Computed values

1. chalcopyrite copper gallium ditelluride, Cd atom occupying a Ga lattice site (CdGa), 1 in 10: DFT-r2SCAN lattice parameter a 6.044 Å, c lattice constant 12.06 Å, average nearest-neighbor distance at the 4-coordinate dopant site 2.790 Å, ΔV/V (per-atom volumes) 0.780 %